At the r2SCAN meta-GGA level, Sc7AsS5 (Cmcm) shows a states at the Fermi level per eV per atom of its element (Sc 3d) of 0.81, a states at the Fermi level per eV per atom of its element (As 4s) of 0.006, a states at the Fermi level per eV per atom of its element (As 4p) of 0.044 and a states at the Fermi level per eV per atom of its element (S 3p) of 0.052.
According to r2SCAN meta-GGA, ThPd6Pb (P4/mmm) has a states at the Fermi level per eV per atom of its element (Th 6d) of 0.15, a states at the Fermi level per eV per atom of its element (Th 5f) of 0.055, a states at the Fermi level per eV per atom of its element (Pd 4d) of 0.088, a states at the Fermi level per eV per atom of its element (Pb 6s) of 0.036 and a states at the Fermi level per eV per atom of its element (Pb 6p) of 0.42.
According to r2SCAN+U, Ba2Zn2Ga2Cr7Sn2O22 (P-3m1) has a states at the Fermi level per eV per atom of its element (Ba 5d) of 0.042, a states at the Fermi level per eV per atom of its element (Zn 3d) of 0.017, a states at the Fermi level per eV per atom of its element (Ga 4s) of 0.00, a states at the Fermi level per eV per atom of its element (Ga 4p) of 0.004, a states at the Fermi level per eV per atom of its element (Cr 3d) of 0.66 and a states at the Fermi level per eV per atom of its element (Sn 5s) of 0.002.
According to r2SCAN meta-GGA, Sc4Pt2Cu3 (P-3m1) has a states at the Fermi level per eV per atom of its element (Sc 3d) of 0.79, a states at the Fermi level per eV per atom of its element (Pt 5d) of 0.15 and a states at the Fermi level per eV per atom of its element (Cu 3d) of 0.082.
At the r2SCAN+rVV10 level, La6Pt2Se3S (C2/m) shows a states at the Fermi level per eV per atom of its element (La 5d) of 0.98, a states at the Fermi level per eV per atom of its element (La 4f) of 0.11, a states at the Fermi level per eV per atom of its element (Pt 5d) of 0.12, a states at the Fermi level per eV per atom of its element (Se 4p) of 0.085 and a states at the Fermi level per eV per atom of its element (S 3p) of 0.060.
According to r2SCAN meta-GGA, TaRh2Cu (Fm-3m) has a states at the Fermi level per eV per atom of its element (Ta 5d) of 0.33, a states at the Fermi level per eV per atom of its element (Rh 4d) of 0.20 and a states at the Fermi level per eV per atom of its element (Cu 3d) of 0.038.
At the r2SCAN meta-GGA level, YNi (Cmcm) shows a states at the Fermi level per eV per atom of its element (Y 4d) of 0.79 and a states at the Fermi level per eV per atom of its element (Ni 3d) of 0.37.
At the r2SCAN meta-GGA level, MgNiPdIn (F-43m) shows a states at the Fermi level per eV per atom of its element (Ni 3d) of 0.74, a states at the Fermi level per eV per atom of its element (Pd 4d) of 0.24, a states at the Fermi level per eV per atom of its element (In 5s) of 0.071 and a states at the Fermi level per eV per atom of its element (In 5p) of 0.52.
According to r2SCAN meta-GGA, Ca6GaGe2 (Immm) has a states at the Fermi level per eV per atom of its element (Ca 3d) of 0.42, a states at the Fermi level per eV per atom of its element (Ga 4s) of 0.013, a states at the Fermi level per eV per atom of its element (Ga 4p) of 0.80, a states at the Fermi level per eV per atom of its element (Ge 4s) of 0.007 and a states at the Fermi level per eV per atom of its element (Ge 4p) of 0.35.
According to r2SCAN meta-GGA, Ni8Zn (I4/mmm) has a states at the Fermi level per eV per atom of its element (Ni 3d) of 1.12 and a states at the Fermi level per eV per atom of its element (Zn 3d) of 0.024.
According to r2SCAN meta-GGA, V3Mn2Al3 (Immm) has a states at the Fermi level per eV per atom of its element (V 3d) of 0.58, a states at the Fermi level per eV per atom of its element (Mn 3d) of 0.39 and a states at the Fermi level per eV per atom of its element (Al 3p) of 0.16.
At the r2SCAN meta-GGA level, Ca4Pt2Au (R-3m) shows a states at the Fermi level per eV per atom of its element (Ca 3d) of 0.26, a states at the Fermi level per eV per atom of its element (Pt 5d) of 0.10 and a states at the Fermi level per eV per atom of its element (Au 5d) of 0.018.
At the r2SCAN meta-GGA level, epsilon-NiIn (P6/mmm) shows a states at the Fermi level per eV per atom of its element (Ni 3d) of 0.48, a states at the Fermi level per eV per atom of its element (In 5s) of 0.030 and a states at the Fermi level per eV per atom of its element (In 5p) of 0.30.
At the r2SCAN meta-GGA level, VFe4Ga (Cmmm) shows a states at the Fermi level per eV per atom of its element (V 3d) of 0.84, a states at the Fermi level per eV per atom of its element (Fe 3d) of 0.56, a states at the Fermi level per eV per atom of its element (Ga 4s) of 0.044 and a states at the Fermi level per eV per atom of its element (Ga 4p) of 0.24.
According to r2SCAN meta-GGA, bct Sn (I4/mmm) has a states at the Fermi level per eV per atom of its element (Sn 5s) of 0.080 and a states at the Fermi level per eV per atom of its element (Sn 5p) of 0.42.
At the r2SCAN meta-GGA level, Hf6RhSe2 (P-62m) shows a states at the Fermi level per eV per atom of its element (Hf 5d) of 0.62, a states at the Fermi level per eV per atom of its element (Rh 4d) of 0.27 and a states at the Fermi level per eV per atom of its element (Se 4p) of 0.046.